First-principles data

Compound, Space group, System, Method, Remark, Result, experiment
AlGa2In2As3P2, Cm, -, GGA-PBEsol, -, CBM effective mass 0.05 m_e, -
(10-10)-oriented wurtzite AlP surface, P63mc, film thickness 16.7 Å, GGA-PBEsol, -, EA 3.99 eV, -
hexagonal Laves phase Al2Zr, -, -, LDA, -, theoretical band gap 0.00 eV, "band gap 0 eV (a metal, no gap)"
MoWO6, Cmm2, "nitrogen-on-oxygen substitution (site 3 of 4), N doping level: 4.17%", r2SCAN0, doubtful, theoretical widest band gap in the vicinity of the Fermi level 2.404 eV, -